Simulation summary

Si monovacancy near the interface between Al₂O₃ and Si(001), 8.6 Å into the Si from interface 2, the lower (001) face of Si against Al2O3, at a site bonded to 4 Si by HSE (remark: one site in one model; shallow levels aren't counted; a nearby site is lower; a lower state of another sort isn't counted; a broken-symmetry spin state) => stable charge with the Fermi level at the VBM of Si 1 e, stable charge with the Fermi level at the CBM of Si -2 e
a regular Si-Si bond with added F near the interface of SiO2 on Si(001) (model 2), 1.9 Å into the Si from interface 1 by HSE (remark: one site in one model; shallow levels aren't counted; the passivant doesn't stay bonded at the defect; the defect moves or rebonds away from this site; its rebonding leaves an atom further out short of a bond) => stable charge with the Fermi level at the VBM of Si 1 e, stable charge with the Fermi level at the CBM of Si -1 e
H_i near the interfaces of the ZrO₂/SiO₂/Si(001) stack, 0.4 Å into the amorphous ZrO2 from interface 2, the first interface of SiO2 with ZrO2, bonded to 1 O at charge +1, bonded to 2 Zr at charge -1 by TASK (remark: one site in one model; shallow levels aren't counted; includes a wider rearrangement of the stack; its depth differs with its charge) => stable charge with the Fermi level at the VBM of Si 1 e, stable charge with the Fermi level at the CBM of Si -1 e
Cl interstitial close to the Si(001)/Si₄O₅N₂ interface, 0.1 Å into the Si from interface 2, bonded to 1 Si at charge +1, bonded to 1 Si at charge -1 by TASK (remark: one site in one model; shallow levels aren't counted; includes a wider rearrangement of the stack; the defect moves or rebonds away from this site) => stable charge with the Fermi level at the VBM of Si 1 e, stable charge with the Fermi level at the CBM of Si -1 e
interstitial H near the interface of Si2N2O on Si(001), 8.4 Å into the Si from interface 1, bonded to 2 Si at charge +1, bonded to 1 Si at charge -1 by HSE (remark: one site in one model; shallow levels aren't counted) => stable charge with the Fermi level at the VBM of Si 1 e, stable charge with the Fermi level at the CBM of Si -1 e